Q: What does r2SCAN+rVV10 shifted to the HSE06 gap give for CH3KN2O (space group Pbca)?
A: The threshold energy for direct absorption of 1 per micrometer is 6.48 eV, the calculated onset–gap separation (E_onset − E_gap) is 0.43 eV, the threshold energy for direct absorption of 10 per micrometer is 6.84 eV, the 589 nm absorption coefficient due to k-conserving transitions is 0.00 per μm and the ideal solar cell efficiency η (thickness L = 0.5 μm, direct absorption) is 0.0 %.

Task: estimate the r2SCAN shifted to the HSE06 gap result for Er-211 (BaEr2CuO5) (remark: 4f levels left out).
Answer: threshold energy for direct absorption of 1 per micrometer 3.77 eV, calculated onset–gap separation (E_onset − E_gap) 0.02 eV, threshold energy for direct absorption of 10 per micrometer 3.82 eV, 589 nm absorption coefficient due to k-conserving transitions 0.00 per μm and ideal solar cell efficiency η (thickness L = 0.5 μm, direct absorption) 0.3 %

Q: What does r2SCAN shifted to the HSE06 gap give for F8 Ge1 Pb2 (space group C2/m)?
A: The threshold energy for direct absorption of 1 per micrometer is 6.26 eV, the calculated onset–gap separation (E_onset − E_gap) is 0.23 eV, the threshold energy for direct absorption of 10 per micrometer is 6.40 eV, the 589 nm absorption coefficient due to k-conserving transitions is 0.00 per μm and the ideal solar cell efficiency η (thickness L = 0.5 μm, direct absorption) is 0.0 %.

Q: What does r2SCAN+rVV10 shifted to the HSE06 gap give for C12H12N2O2 (space group P21/c)?
A: The threshold energy for direct absorption of 1 per micrometer is 4.84 eV, the calculated onset–gap separation (E_onset − E_gap) is 0.12 eV, the threshold energy for direct absorption of 10 per micrometer is 5.11 eV, the 589 nm absorption coefficient due to k-conserving transitions is 0.00 per μm and the ideal solar cell efficiency η (thickness L = 0.5 μm, direct absorption) is 0.0 %.

Task: estimate the r2SCAN shifted to the HSE06 gap result for Cd2 F8 Ga1 Na1 (space group Cmmm).
Answer: threshold energy for direct absorption of 1 per micrometer 6.53 eV, calculated onset–gap separation (E_onset − E_gap) 0.55 eV, threshold energy for direct absorption of 10 per micrometer 7.40 eV, 589 nm absorption coefficient due to k-conserving transitions 0.00 per μm and ideal solar cell efficiency η (thickness L = 0.5 μm, direct absorption) 0.0 %

Task: estimate the r2SCAN shifted to the HSE06 gap + spin-orbit coupling result for As2 F9 Tl3 (space group P-3m1).
Answer: threshold energy for direct absorption of 1 per micrometer 3.75 eV, calculated onset–gap separation (E_onset − E_gap) 0.50 eV, threshold energy for direct absorption of 10 per micrometer 4.75 eV, 589 nm absorption coefficient due to k-conserving transitions 0.00 per μm and ideal solar cell efficiency η (thickness L = 0.5 μm, direct absorption) 0.3 %

Q: What does r2SCAN+U shifted to the HSE06 gap give for Mg1 Mn1 O2 (space group R-3m)?
A: The threshold energy for direct absorption of 1 per micrometer is 4.50 eV, the calculated onset–gap separation (E_onset − E_gap) is 0.90 eV, the threshold energy for direct absorption of 10 per micrometer is 5.21 eV, the 589 nm absorption coefficient due to k-conserving transitions is 0.00 per μm and the ideal solar cell efficiency η (thickness L = 0.5 μm, direct absorption) is 0.0 %.

Q: What does r2SCAN+rVV10 shifted to the HSE06 gap give for Ce1 K1 S2 (space group R-3m)?
A: The threshold energy for direct absorption of 1 per micrometer is 2.97 eV, the calculated onset–gap separation (E_onset − E_gap) is 0.02 eV, the threshold energy for direct absorption of 10 per micrometer is 5.42 eV, the 589 nm absorption coefficient due to k-conserving transitions is 0.00 per μm and the ideal solar cell efficiency η (thickness L = 0.5 μm, direct absorption) is 4.4 %.

Task: estimate the r2SCAN shifted to the HSE06 gap result for B1 O3 Rb1 Sr1 (space group P63/mmc).
Answer: threshold energy for direct absorption of 1 per micrometer 5.90 eV, calculated onset–gap separation (E_onset − E_gap) 1.07 eV, threshold energy for direct absorption of 10 per micrometer 7.63 eV, 589 nm absorption coefficient due to k-conserving transitions 0.00 per μm and ideal solar cell efficiency η (thickness L = 0.5 μm, direct absorption) 0.0 %

Q: What does r2SCAN+rVV10 shifted to the HSE06 gap give for F1 N1 Tl1 (space group P21/c)?
A: The threshold energy for direct absorption of 1 per micrometer is 4.38 eV, the calculated onset–gap separation (E_onset − E_gap) is 0.07 eV, the threshold energy for direct absorption of 10 per micrometer is 4.50 eV, the 589 nm absorption coefficient due to k-conserving transitions is 0.00 per μm and the ideal solar cell efficiency η (thickness L = 0.5 μm, direct absorption) is 0.0 %.

Q: What does r2SCAN+U shifted to the HSE06 gap give for YInMo2O8 (space group P-3m1)?
A: The threshold energy for direct absorption of 1 per micrometer is 4.03 eV, the calculated onset–gap separation (E_onset − E_gap) is 0.02 eV, the threshold energy for direct absorption of 10 per micrometer is 4.39 eV, the 589 nm absorption coefficient due to k-conserving transitions is 0.00 per μm and the ideal solar cell efficiency η (thickness L = 0.5 μm, direct absorption) is 0.0 %.

Task: estimate the r2SCAN+U shifted to the HSE06 gap result for Ba1 Co2 F8 Ni1 (space group P-1).
Answer: threshold energy for direct absorption of 1 per micrometer 4.94 eV, calculated onset–gap separation (E_onset − E_gap) 0.11 eV, threshold energy for direct absorption of 10 per micrometer 6.01 eV, 589 nm absorption coefficient due to k-conserving transitions 0.00 per μm and ideal solar cell efficiency η (thickness L = 0.5 μm, direct absorption) 0.0 %

Task: estimate the r2SCAN shifted to the HSE06 gap + spin-orbit coupling result for LiBiCdF6 (space group P-31c).
Answer: threshold energy for direct absorption of 1 per micrometer 5.25 eV, calculated onset–gap separation (E_onset − E_gap) 0.19 eV, threshold energy for direct absorption of 10 per micrometer 5.37 eV, 589 nm absorption coefficient due to k-conserving transitions 0.00 per μm and ideal solar cell efficiency η (thickness L = 0.5 μm, direct absorption) 0.0 %

Task: estimate the r2SCAN+rVV10 shifted to the HSE06 gap result for C8H12O3 (space group P-1).
Answer: threshold energy for direct absorption of 1 per micrometer 6.70 eV, calculated onset–gap separation (E_onset − E_gap) 0.01 eV, threshold energy for direct absorption of 10 per micrometer 7.64 eV, 589 nm absorption coefficient due to k-conserving transitions 0.00 per μm and ideal solar cell efficiency η (thickness L = 0.5 μm, direct absorption) 0.0 %

Q: What does r2SCAN+rVV10 shifted to the HSE06 gap give for C10H12N2NiO6S2 (space group P-1)?
A: The threshold energy for direct absorption of 1 per micrometer is 3.87 eV, the calculated onset–gap separation (E_onset − E_gap) is 0.07 eV, the threshold energy for direct absorption of 10 per micrometer is 4.65 eV, the 589 nm absorption coefficient due to k-conserving transitions is 0.00 per μm and the ideal solar cell efficiency η (thickness L = 0.5 μm, direct absorption) is 0.1 %.

Task: estimate the r2SCAN shifted to the HSE06 gap result for Ca1 Ge2 O6 Zn1 (space group C2/c).
Answer: threshold energy for direct absorption of 1 per micrometer 4.93 eV, calculated onset–gap separation (E_onset − E_gap) 0.04 eV, threshold energy for direct absorption of 10 per micrometer 5.90 eV, 589 nm absorption coefficient due to k-conserving transitions 0.00 per μm and ideal solar cell efficiency η (thickness L = 0.5 μm, direct absorption) 0.0 %

Q: What does r2SCAN shifted to the HSE06 gap + spin-orbit coupling give for O8 Pb1 S2 Zn1 (space group R-3)?
A: The threshold energy for direct absorption of 1 per micrometer is 5.52 eV, the calculated onset–gap separation (E_onset − E_gap) is 0.18 eV, the threshold energy for direct absorption of 10 per micrometer is 5.62 eV, the 589 nm absorption coefficient due to k-conserving transitions is 0.00 per μm and the ideal solar cell efficiency η (thickness L = 0.5 μm, direct absorption) is 0.0 %.

Task: estimate the r2SCAN shifted to the HSE06 gap result for Lu2 O3 (space group R-3c).
Answer: threshold energy for direct absorption of 1 per micrometer 5.96 eV, calculated onset–gap separation (E_onset − E_gap) 0.06 eV, threshold energy for direct absorption of 10 per micrometer 6.85 eV, 589 nm absorption coefficient due to k-conserving transitions 0.00 per μm and ideal solar cell efficiency η (thickness L = 0.5 μm, direct absorption) 0.0 %

Q: What does r2SCAN shifted to the HSE06 gap give for O3 Pb1 Zr1 (space group P21/c)?
A: The threshold energy for direct absorption of 1 per micrometer is 4.10 eV, the calculated onset–gap separation (E_onset − E_gap) is 0.10 eV, the threshold energy for direct absorption of 10 per micrometer is 4.27 eV, the 589 nm absorption coefficient due to k-conserving transitions is 0.00 per μm and the ideal solar cell efficiency η (thickness L = 0.5 μm, direct absorption) is 0.0 %.

Task: estimate the r2SCAN shifted to the HSE06 gap result for Mg2SiS4 (space group I-42m).
Answer: threshold energy for direct absorption of 1 per micrometer 5.08 eV, calculated onset–gap separation (E_onset − E_gap) 0.31 eV, threshold energy for direct absorption of 10 per micrometer 5.53 eV, 589 nm absorption coefficient due to k-conserving transitions 0.00 per μm and ideal solar cell efficiency η (thickness L = 0.5 μm, direct absorption) 0.0 %

Q: What does r2SCAN+rVV10 shifted to the HSE06 gap give for H1 I2 Tm1 (space group R3m) (remark: 4f levels left out)?
A: The threshold energy for direct absorption of 1 per micrometer is 4.10 eV, the calculated onset–gap separation (E_onset − E_gap) is 0.41 eV, the threshold energy for direct absorption of 10 per micrometer is 4.15 eV, the 589 nm absorption coefficient due to k-conserving transitions is 0.00 per μm and the ideal solar cell efficiency η (thickness L = 0.5 μm, direct absorption) is 0.0 %.

Task: estimate the r2SCAN+U shifted to the HSE06 gap result for LiMnInF6 (space group P42nm).
Answer: threshold energy for direct absorption of 1 per micrometer 4.89 eV, calculated onset–gap separation (E_onset − E_gap) 0.88 eV, threshold energy for direct absorption of 10 per micrometer 7.90 eV, 589 nm absorption coefficient due to k-conserving transitions 0.00 per μm and ideal solar cell efficiency η (thickness L = 0.5 μm, direct absorption) 0.0 %

Task: estimate the r2SCAN+rVV10 shifted to the HSE06 gap result for Ag2 O3 Te1 (space group C2/m).
Answer: threshold energy for direct absorption of 1 per micrometer 3.32 eV, calculated onset–gap separation (E_onset − E_gap) 0.20 eV, threshold energy for direct absorption of 10 per micrometer 3.74 eV, 589 nm absorption coefficient due to k-conserving transitions 0.00 per μm and ideal solar cell efficiency η (thickness L = 0.5 μm, direct absorption) 2.0 %

Task: estimate the r2SCAN shifted to the HSE06 gap result for Mg3 N4 Sr1 Ti1 (space group Cm).
Answer: threshold energy for direct absorption of 1 per micrometer 3.56 eV, calculated onset–gap separation (E_onset − E_gap) 0.18 eV, threshold energy for direct absorption of 10 per micrometer 3.62 eV, 589 nm absorption coefficient due to k-conserving transitions 0.00 per μm and ideal solar cell efficiency η (thickness L = 0.5 μm, direct absorption) 1.0 %

Task: estimate the r2SCAN+rVV10 shifted to the HSE06 gap result for K2SiS3 (space group C2/m).
Answer: threshold energy for direct absorption of 1 per micrometer 4.41 eV, calculated onset–gap separation (E_onset − E_gap) 0.64 eV, threshold energy for direct absorption of 10 per micrometer 4.98 eV, 589 nm absorption coefficient due to k-conserving transitions 0.00 per μm and ideal solar cell efficiency η (thickness L = 0.5 μm, direct absorption) 0.0 %

Task: estimate the r2SCAN shifted to the HSE06 gap result for F1 Na3 S1 (space group Pnma).
Answer: threshold energy for direct absorption of 1 per micrometer 3.81 eV, calculated onset–gap separation (E_onset − E_gap) 0.16 eV, threshold energy for direct absorption of 10 per micrometer 4.46 eV, 589 nm absorption coefficient due to k-conserving transitions 0.00 per μm and ideal solar cell efficiency η (thickness L = 0.5 μm, direct absorption) 0.3 %

Q: What does r2SCAN shifted to the HSE06 gap give for O9 Ra3 Sc2 U1 (space group P-3m1)?
A: The threshold energy for direct absorption of 1 per micrometer is 4.36 eV, the calculated onset–gap separation (E_onset − E_gap) is 0.90 eV, the threshold energy for direct absorption of 10 per micrometer is 4.60 eV, the 589 nm absorption coefficient due to k-conserving transitions is 0.00 per μm and the ideal solar cell efficiency η (thickness L = 0.5 μm, direct absorption) is 0.5 %.

Task: estimate the r2SCAN+rVV10 shifted to the HSE06 gap result for C13H16O (space group Cc).
Answer: threshold energy for direct absorption of 1 per micrometer 5.26 eV, calculated onset–gap separation (E_onset − E_gap) 0.24 eV, threshold energy for direct absorption of 10 per micrometer 5.31 eV, 589 nm absorption coefficient due to k-conserving transitions 0.00 per μm and ideal solar cell efficiency η (thickness L = 0.5 μm, direct absorption) 0.0 %

Task: estimate the r2SCAN shifted to the HSE06 gap result for F9 K4 O4 P1 Ti2 (space group P21/c).
Answer: threshold energy for direct absorption of 1 per micrometer 4.99 eV, calculated onset–gap separation (E_onset − E_gap) 0.00 eV, threshold energy for direct absorption of 10 per micrometer 5.01 eV, 589 nm absorption coefficient due to k-conserving transitions 0.00 per μm and ideal solar cell efficiency η (thickness L = 0.5 μm, direct absorption) 0.0 %

Task: estimate the r2SCAN shifted to the HSE06 gap result for Ba2Cu2O3 (space group C2/m).
Answer: threshold energy for direct absorption of 1 per micrometer 3.70 eV, calculated onset–gap separation (E_onset − E_gap) 0.17 eV, threshold energy for direct absorption of 10 per micrometer 3.95 eV, 589 nm absorption coefficient due to k-conserving transitions 0.00 per μm and ideal solar cell efficiency η (thickness L = 0.5 μm, direct absorption) 0.6 %

Q: What does r2SCAN shifted to the HSE06 gap give for Cm2O2S (space group P-3m1)?
A: The threshold energy for direct absorption of 1 per micrometer is 4.02 eV, the calculated onset–gap separation (E_onset − E_gap) is 0.27 eV, the threshold energy for direct absorption of 10 per micrometer is 4.45 eV, the 589 nm absorption coefficient due to k-conserving transitions is 0.00 per μm and the ideal solar cell efficiency η (thickness L = 0.5 μm, direct absorption) is 0.0 %.

Q: What does r2SCAN shifted to the HSE06 gap give for Cs3 F7 Pu1 (space group Cm)?
A: The threshold energy for direct absorption of 1 per micrometer is 6.15 eV, the calculated onset–gap separation (E_onset − E_gap) is 2.06 eV, the threshold energy for direct absorption of 10 per micrometer is 7.05 eV, the 589 nm absorption coefficient due to k-conserving transitions is 0.00 per μm and the ideal solar cell efficiency η (thickness L = 0.5 μm, direct absorption) is 0.0 %.